DFT results

We ran HSE06+D3(BJ) on a 2D form of beta-gallium(II) selenide (space group P6$_3$/mmc, #194) (layer count 3) and found that its electron affinity χ is 3.6 eV. In the lab, GaSe (phase not stated) shows an electron affinity of 3.35 eV.

When a 2D form of Re$_3$Te$_2$Se$_2$Br (space group P$\bar{1}$, #2) (layer count 2) is calculated with HSE06@PBE, the electron affinity χ is 4.8 eV.

When a (010)-oriented surface of scandium indium aluminum nitride ScInAlN$_3$ (space group Imm2, #44) (t$_{film}$ = 6.7 Å) is calculated with WC, the electron affinity χ is 2.9 eV.

We ran HSE06@PBE on a (100)-oriented surface of zirconium dioxide (space group P4$_2$/nmc, #137) (t$_{film}$ = 5.4 Å) and found that its electron affinity χ is 1.6 eV. In the lab, ZrO2 (phase not stated) shows an electron affinity of 2.5 eV.